Calculated properties

[r2SCAN+rVV10] HfZrSe3Te (C2/m, #12), 2D sheet, number of layers: 3: ionization potential = 5.40 eV
[r2SCAN+D3(BJ)-ATM] cadmium diiodide (R-3m, #166), 2D sheet, number of layers: 2: ionization potential = 6.63 eV
[AM05] Sr4Sb2O (I4mm), (100) surface, 4.9 Å film: ionization potential = 1.84 eV
[MS1] TlGaSe2 (I4/mcm), (100) surface, 11.9 Å film: ionization potential = 5.88 eV